Simulation summary

Crystal	Space group	Case	Method	Result
Cu2Ni7	P-31m	-	DFT-r2SCAN	volume per atom 10.7 A^3/atom
ordered Mg0.25Cd0.25Hg0.5Te	P3m1	-	HSE12	calculated smallest direct gap 1.033 eV
lithium nitrate	R-3c	+1.5% uniaxial strain along [1-100], other dimensions held	SCAN	calculated electronic band gap 3.52 eV
Ni3Ti	Pmmn	at 15 GPa	DFT (LDA)	calculated electronic band gap 0.00 eV